HSE06 (on a learned potential's structures, which DFT didn't relax again where its forces were small, with any size correction from that potential's own relaxations, and in HSE06's lattice) run on AlGaCa₂O₅ (space group Pnma, #62), ion: H, by: interstitial, directions: 1 finished: migration barrier for interstitial H along the easiest path, by HSE06 = 0.32 eV
DFT-r2SCAN run on V3WRe5Al (space group I4/mmm), (102) surface finished: work function = 4.57 eV
DFT-r2SCAN run on BaCu2GeS4 (space group P3121) finished: density = 4.46 g/cm³, energy above competing phases = -3 meV/atom, cohesive energy = 4.15 eV/atom [lab value: BaCu2GeS4 (trigonal): density = 4.432 g/cm³ (single crystal, calculated from X-ray cell)]
DFT-r2SCAN run on In₂CuLiS₄ (space group I4̄, #82) finished: energy of formation = -0.89 eV per atom